Simulation summary

At the optB86b-vdW on r²SCAN geometries level, aluminum impurity atoms dissolved in tetragonal IrO₂ (space group #136) (element-rich limits at μi = μi(pure element) or where a vacancy formation energy reaches zero, other compounds neglected) (remark: not checked against measurements) shows an equilibrium activation energy of diffusion as an interstitial, from its most stable site (Ir-rich) of 5.20 eV and an equilibrium activation energy of diffusion as an interstitial, from its most stable site (O-rich) of 8.04 eV. According to r²SCAN+rVV10, polar orthorhombic (Pca21) Hf0.5Zr0.5O2 with Cd on 3.12% of the cation sites and compensating vacancies on 1.56% of the O sites (stress-free, one quasi-random Zr16Hf15CdO63 cell) has an effective coordination number of Cd of 5.7, a mean bond length of Cd of 2.275 Å, an effective coordination number of Hf of 6.7, a mean bond length of Hf of 2.129 Å, an effective coordination number of Zr of 6.7 and a mean bond length of Zr of 2.143 Å. At the ωB97M-V//ωB97X-D3(BJ) level, the gas-phase dissociative electron attachment e⁻ + Ru(allyl)Br(CO)3 → Ru(allyl)(CO)3 + Br⁻ (remark: not checked against measurements) shows a thermochemical threshold energy at 0 K of -0.27 eV. At the harmonic transition-state theory on optB88-vdW//rev-vdW-DF2 level, the surface reaction CH₃N(CH)CH₃_ads → N(CH₃)₂_ads + CH_ads on Al₃Ti(110), Al termination (remark: the same calculation in rev-vdW-DF2 missed its lab check on barriers) shows a log10 of the forward rate constant in s⁻¹ (200 °C) of 8.4, a log10 of the forward rate constant in s⁻¹ (300 °C) of 9.3, a log10 of the forward rate constant in s⁻¹ (400 °C) of 9.9 and a log10 of the backward rate constant in s⁻¹ (300 °C, per site at unit coverages) of 1.0. At the harmonic transition-state theory on RPBE//rev-vdW-DF2 level, the reaction cyclo[CH(O)CH2CH2CHCHCH]* + O* → cyclo[CCH(O)CH2CH2CHCH]* + OH* on Ru(10-11) shows a log10 of the forward rate constant in s⁻¹ (200 °C, per site at unit coverages) of 0.4, a log10 of the forward rate constant in s⁻¹ (300 °C, per site at unit coverages) of 2.7, a log10 of the forward rate constant in s⁻¹ (400 °C, per site at unit coverages) of 4.3 and a log10 of the backward rate constant in s⁻¹ (300 °C, per site at unit coverages) of 6.5. At the ωB97M-V with measured sublimation enthalpies level, the reaction MoO2(acac)2(g) + 12/7 Al(CH3)3(g) → Mo(s) + 12/7 Al(acac)(CH3)2(g) + 2/7 Hacac(g) + 3/7 CHCCCH(g) + 2 H2O(g) (Hacac: acetylacetone (enol), acac: acetylacetonate) (remark: this method missed its lab check) shows a reaction enthalpy at 298 K of -2.15 eV. At the r²SCAN+rVV10 level, an α-In₂Se₃-like Ga₂Se₃ homobilayer in AbBcA BaCcB registry (bottom layer tetrahedral side down, top layer tetrahedral side up) (registry given bottom first, anions in caps) (remark: not checked against measurements) shows a valence band maximum relative to the vacuum above (at 0.32 of the way from Γ to M) of -5.038 eV, a share of the valence band maximum on layer 1 from the bottom of 70 %, a share of the valence band maximum on layer 2 from the bottom of 30 %, a conduction band minimum relative to the vacuum above (at Γ) of -3.729 eV, a share of the conduction band minimum on layer 1 from the bottom of 45 % and a share of the conduction band minimum on layer 2 from the bottom of 55 %. According to B2GP-PLYP-D3(BJ)//ωB97X-D3(BJ), the vapor-phase elimination of atomic Br from BBr₃(CO) to give BBr₂(CO) (remark: not checked against measurements) has a bond dissociation energy at 0 K of 2.71 eV. According to LAK on r²SCAN geometries, an O atom (bonded to 2 In and 2 Zn at 2.06 to 2.14 Å) in amorphous oxide with a metal composition of In:Ga:Zn = 5:1:6 (non-defective cell, melt-quench realization 1) (remark: such values missed their lab check; a learned potential made the glass) has a quadrupole coupling C_Q of ¹⁷O of -2.66 MHz. At the r²SCAN+rVV10 level, AlCl₃ on a single free h-BN sheet (adsorbed as the whole molecule, 0.74 per square nanometre) (remark: not checked against measurements; counts from the monomer, though the vapour can be largely dimers) shows an adsorption energy (negative if bound) of -0.82 eV. At the HSE06-D3(BJ)//r²SCAN+rVV10 level, the reaction [C5HF6O2]* + Hf(NMe2)4 → NMe2* + [C5HF6O2]Hf(NMe2)3 (Hf(NMe2)4 = tetrakis(dimethylamido)hafnium) at a full inhibitor layer of hexafluoroacetylacetone (enol) (bound by Hhfac + NH2* → C5HO2F6* + NH3; 1.7 per nm²), less one molecule per cell, on NH₂/NH-terminated amorphous Si₃N₄ (4.3 NH₂/nm², 4.3 NH/nm²) (cell footprint 1.16 nm²) (remark: not checked against measurements; from a constrained structure, not a true saddle; its edge-sharing tetrahedra may be unusually reactive; one patch of a glass that a learned potential made; the slab has a lower form) shows a transition-state energy (relative to the separated reactants) of 1.84 eV and an activation barrier (from the adsorbed state) of 2.90 eV. According to PBEsol ΔSCF on HSE06 geometries, an N atom (bonded to 3 Si at 1.71 to 1.78 Å; 3.4 Å from the defect's centre; 3.7 Å into the amorphous Si3N4 from the interface) at an N vacancy (charge -3; 5.8 Å into the amorphous Si3N4 from the interface) in a stack of SiO2 on Si3N4 (remark: atoms' shifts narrowly missed their lab check; one small model of the interface; atoms move off their sites; not converged with the cell's size) has a core-level N 1s binding-energy shift (relative to the same atom without the defect) of -1.54 eV and an initial-state part of the N 1s shift (relative to the same atom without the defect) of -1.54 eV. According to LAK on r²SCAN geometries, a Zn atom (bonded to 4 O; 3.71 Å from the defect) at an O vacancy (charge 0; the missing O was bonded to 1 In, 1 Ga and 1 Zn; nearest metals In at 1.4 Å, Ga at 1.6 Å, Zn at 2.3 Å, Zn at 2.8 Å and Zn at 3.0 Å) in amorphous InGaZnO4 (remark: such values missed their lab check; a learned potential made the glass) has a quadrupole coupling C_Q of ⁶⁷Zn of 14.6 MHz. At the HSE06 + a hydrogenic model with r²SCAN's band mass level, interstitial Li (Liᵢ) in zinc blende GeSi (remark: a lower state may be missing; this method missed its lab check) shows a transition level above valence band (+1/0) of 1.07 eV and a transition level below conduction band (+1/0) of 0.02 eV. At the HSE06 ΔSCF on r²SCAN+rVV10 geometries level, a C atom (in a molecule with no bond to the surface; bonded to 3 H and C; one of 4 alike) of intact adsorbed Hf(NEtMe)4 on amorphous SiO2 with 4.1 Si-CH3 per nm² (coverage 0.69 per nm²) (remark: its lab check passed, but had no case like this; one small patch, and a learned potential made the glass) shows a core-level C 1s binding energy (from the vacuum level of the adsorbate-free surface, calibrated to one measured line) of 289.29 eV. At the r2SCAN meta-GGA level, a Zn atom (neighbours O at 1.96, 1.97, 2.01 and 2.05 Å; nearest metal Ga at 2.91 Å; 2.12 Å from the defect) at an O vacancy (charge +2; the missing O was bonded to 2 In and 2 Zn; nearest metals Zn at 1.8 Å, Zn at 2.1 Å, In at 2.3 Å, In at 2.7 Å and Ga at 3.3 Å) in amorphous In-Ga-Zn oxide (In:Ga:Zn = 2:1:1) (remark: such values missed their lab check; a learned potential made the glass; includes a lasting rearrangement of the glass) shows a quadrupole coupling C_Q of ⁶⁷Zn of 17.5 MHz and a field-gradient asymmetry η of 0.43. At the LAK + Boltzmann transport with a constant relaxation time level, orthorhombic TlNa (space group #63) (r²SCAN geometry, cell setting with c < b < a) (remark: the same calculation in r2SCAN missed its lab check on Hall coefficients for a constant mean free path; a component's sign depends on the scattering that is assumed; so anisotropic that a polycrystal's value can lie far from the mean) shows an ordinary weak-field Hall coefficient at 295 K (negative if electron-like) (field along a) of -1.75 ×10⁻¹⁰ m³/C, an ordinary weak-field Hall coefficient at 295 K (negative if electron-like) (field along b) of -5.31 ×10⁻¹⁰ m³/C, an ordinary weak-field Hall coefficient at 295 K (negative if electron-like) (field along c) of -0.606 ×10⁻¹⁰ m³/C and an ordinary weak-field Hall coefficient at 295 K (negative if electron-like) (averaged over directions) of -2.56 ×10⁻¹⁰ m³/C. According to ωB97M-V//ωB97X-D3(BJ), the gas-phase abstraction Ni(acac)2 + CH3 → Ni(CH3C(O)CHC(CH2)O)(acac) + CH4 (acac: acetylacetonate) (remark: this method missed its lab check on activation energies; a ground state's spin is unsure) has an activation enthalpy at 298 K (from separated reactants, quartet path) of 39.4 kJ/mol. According to CCSD(T)//ωB97X-D3(BJ), the bimolecular gas-phase abstraction step SiH₃ + ZrF₄ → SiH₃F + ZrF₃ (remark: the same calculation in ωB97M-V missed its lab check on activation energies; its basis overbinds saddles with such heavy atoms, so the barrier is probably too low) has an activation enthalpy at 298 K (from separated reactants, doublet path) of 42.9 kJ/mol. According to PBEsol on HSE06 geometries, a B–Si defect pair (B_Si–Siᵢ) in Si-I (charge 0, spin 1/2, about Cs symmetry, nucleus: Si with 1 B at 1.98 Å and 3 Si at 2.36 to 2.53 Å, part of the defect, 1.98 Å from the atom with the most spin) (remark: this charge is never the stable one) has a net spin on the atom (in its Voronoi cell) of 0.040 electrons. According to ωB97M-V//ωB97X-D3(BJ), dissociative electron attachment to gas-phase AsOBr yielding AsBr⁻ + O (remark: not checked against measurements) has a thermochemical threshold energy at 0 K of 3.65 eV. According to HSE06 on r²SCAN geometries, ZnO (P63mc) at a doping level of 2.6×10²¹ cm⁻³ (6.25% substitution of Zn by Ti) (without spin-orbit coupling, periodic arrangement of neutral dopant atoms, undoped bulk r2SCAN cell dimensions) (remark: not checked against measurements) has a shift of the valence band edge on doping (aligned at the host's cores) of -0.044 eV, a spectral weight kept by the valence band edge of 75 %, a share of the valence band edge on Ti of 0.2 %, a spin splitting of the valence band edge (minority minus majority) of 0.012 eV, a shift of the conduction band edge on doping (aligned at the host's cores) of -0.214 eV and a spectral weight kept by the conduction band edge of 97 %. According to rev-vdW-DF2//r²SCAN+rVV10, initially bare wurtzite ZnO(101̄0) with 6.0 O/nm² each replaced by 2 F (simulation cell with a 1.34 nm² cross-section parallel to the surface) has a shift of the vacuum level from the unmodified surface (against the potential deep in the slab) of 1.25 eV. According to BEEF-vdW on rev-vdW-DF2 geometries, an ordered monolayer of the thiol C8H18S (R-SH → RS* + ½ H2, R = octyl) on bare (0001)-oriented cobalt surface (packing density 5.44 molecules/nm², 2 per supercell) (remark: not checked against measurements; uncertain by about 0.2 μB) has a change in the ferromagnetic slab's spin moment on coating of -0.4 μB per molecule.